Within a mean-field microkinetic model on optB88-vdW//rev-vdW-DF2 (worse than guessing on published processes), thermal ALD of NiSi on Ni/Si-terminated NiSi(010) (axes b < a < c) from NiCp2, then Si3H8 (doses: 10 Pa for 2 s then 100 Pa for 10 s, with 5 s purges) (remark: this model missed its lab check; growth from the precursor alone may be false; the model has no sink for the precursor's carbon, so any that stays limits growth; self-limited growth, off the film's composition, with solid SiC favoured; not yet steady) is found to have a net Ni growth per cycle at 200 °C of 0.33 atoms/nm² and a net Si growth per cycle at 200 °C of 0.66 atoms/nm².
a pair of neutral Fe and Zr atoms in vacuum (b = 0 trajectory on the lowest electronic state found, as a function of relative translational energy) was studied in scalar-relativistic CCSD(T) (remark: not checked against measurements; less sure, as one determinant describes the pair poorly), where its r_min(E = 1 eV) equals 1.537 angstrom and its r_min(E = 30 eV) equals 1.200 angstrom.
An F atom (bonded to 2 Ti of the surface) of reacted F2 (split into 2 × F (on Ti)) on chlorinated rutile TiO2(110), with 2.6 terminal Cl and 2.6 bridging Cl per nm² (coverage 0.87 per nm²) was studied in r2SCAN ΔSCF on r2SCAN+rVV10 geometries (remark: not checked against measurements; other products may be lower), where its F 1s core-level shift with respect to F bound to another F in gaseous F2 equals -5.63 eV, its initial-state component of the F 1s binding-energy shift with respect to F bonded to one other F in the free F2 molecule equals -2.05 eV and its screening contribution to the F 1s binding energy shift vs. F bonded to F in gaseous F2 equals -3.58 eV.
Within r2SCAN ΔSCF, Y on Hf's site next to interstitial H in HfZrO4 (Pc) (polar orthorhombic phase, Hf and Zr in alternate (001) planes, charge -2, atom: Hf with 7 O at 2.08 to 2.37 Å and 1 H at 2.09 Å, 2.1 Å from the defect) (remark: such values missed their lab check, which had only other elements; the frozen core may make Hf's shifts 10 to 20% too large) is found to have a Hf 4f BE shift vs. pristine crystal of -0.31 eV, a Hf 4f initial-state CLS vs. defect-free bulk of -0.18 eV and a final-state term of the Hf 4f CLS (referenced to the defect-free bulk) of -0.13 eV.
Within PBE0-D3(BJ) on r2SCAN+rVV10 geometries, the reaction Ge-Se + H2 → Ge-H + H-Se of one molecule with one Ge-Se bond in amorphous-phase GeSe (attack on Ge bonded to 4 Se, cleaving one 2.4 Å bond to Se that bridges 2 Ge at 94°, site chosen for low product energy) (remark: a learned potential made the glass) is found to have a calculated Γ-point band gap of the cell before the molecule is introduced of 1.97 eV, a calculated zone-centre energy gap of the cell before the neighbouring molecule reacts of 1.97 eV, a calculated band gap E_g at Γ for the transition structure of 1.91 eV and a calculated Γ-point band gap of the product supercell of 1.94 eV.
Within r2SCAN on r2SCAN+rVV10 geometries, a B atom (bonded to 3 Cl, and to O of the surface) of intact adsorbed BCl3 on HfO2(001) (monoclinic, hydroxylated, bridging OH at 7.6 nm⁻²) (θ = 0.95 nm⁻²) is found to have a ground-state QTAIM charge of B of 2.13 e, a Bader charge on core-ionised B, counting the hole's positive charge of 1.04 e and a ΔN_Bader of the adsorbate (core-hole state minus ground state, overestimates charge transfer) of 0.47.
the homogeneous gas-phase protolytic reaction between MoO2Br2 and CH3CH2OH producing MoO2(CH3CH2O)Br and HBr was studied in PW6B95-D3(BJ)//ωB97X-D3(BJ) (remark: the same calculation in ωB97M-V missed its lab check on activation energies), where its enthalpic barrier at 298 K from infinitely separated reactants along the singlet reaction path equals 31.0 kJ mol⁻¹.
Within binary-encounter-Bethe (BEB) theory on G0W0 levels//ωB97X-D3(BJ), gaseous GaMe(Me-amd) (name: (N,N'-dimethylacetamidinato)(methyl)gallium) (remark: this method missed its lab check) is found to have a peak value of the total electron ionisation cross-section Q_ion of 22.6 Å².